DFT results

Compound; Symmetry; Functional; Result
VMo5N3; P3m1; PET-OMAD-S (machine-learned potential); "shear modulus (Hill average) 128.9 GPa; Young's modulus (Hill average) 339.0 GPa; elastic constant C11 458.6 GPa; elastic constant C12 203.3 GPa; elastic constant C13 226.3 GPa; elastic constant C33 525.4 GPa"
PrMnTiSn2; I-4m2; MACE-MPA-0 (machine-learned potential); "shear modulus (Hill average) 30.11 GPa; Young's modulus (Hill average) 78.79 GPa; elastic constant C11 88.69 GPa; elastic constant C12 60.18 GPa; elastic constant C13 48.50 GPa; elastic constant C33 127.9 GPa"
ZrPo; P63/mmc; WC; "shear modulus (Hill average) 47.34 GPa; Young's modulus (Hill average) 119.8 GPa; elastic constant C11 128.7 GPa; elastic constant C12 45.69 GPa; elastic constant C13 68.26 GPa; elastic constant C33 154.4 GPa"
Ni3Bi2Te2; C2/m; PET-OMat-S (machine-learned potential); "shear modulus (Hill average) 30.21 GPa; Young's modulus (Hill average) 79.84 GPa; Poisson's ratio (Hill average) 0.321; longitudinal speed of sound in a polycrystal 3.470 km/s; transverse speed of sound in a polycrystal 1.780 km/s; elastic Debye temperature 214.7 K"